DFT results

PET-OMat-S (machine-learned potential) predicts that Fe₃Co₂ intermetallic (Fmmm) has an E_f of 0.0 eV atom⁻¹. PBE+D3(BJ) predicts that Ca₃SiO (Imma) (remark: doubtful: it includes the strain energy of another functional's geometry) has an E_f of -1.6 eV atom⁻¹. r2SCAN predicts that WTiCN (P3m1) has an E_f of -0.8 eV atom⁻¹. PBEsol predicts that NbIrSi (niobium iridium silicide) (Pnma) has an E_f of -0.9 eV atom⁻¹. PET-OMat-S (machine-learned potential) gives Li₃Al₂ intermetallic (R3̄m) an E_f of -0.2 eV atom⁻¹. PET-OMat-S (machine-learned potential) predicts that AlGa₄B₃N₄As₄ (P3m1) has an E_f of -0.2 eV atom⁻¹. PBE+D3(BJ) predicts that BiSbNb2Cl16 (C2) has an E_f of -1.2 eV atom⁻¹. MACE-MPA-0 (machine-learned potential) predicts that a two-dimensional crystal of SnCuO₂ (tin copper oxide) (P4mm) (number of layers: 1) (remark: doubtful: it includes the strain energy of another functional's geometry) has an E_f of -1.0 eV atom⁻¹. r2SCAN gives TiCoSi4 (Amm2) an E_f of -0.2 eV atom⁻¹. PET-MAD-S 1.6 (machine-learned potential) predicts that Cs₄Sn₃PbI₁₂ (cesium tin lead iodide) (I4/m) has an E_f of -1.2 eV atom⁻¹. SCAN gives ZnHgB4C2Si2 (Pm) (remark: doubtful: it includes the strain energy of another functional's geometry) an E_f of 0.4 eV atom⁻¹. optB88-vdW gives In3PAs2 (Imm2) (remark: doubtful: it includes the strain energy of another functional's geometry) an E_f of -0.2 eV atom⁻¹.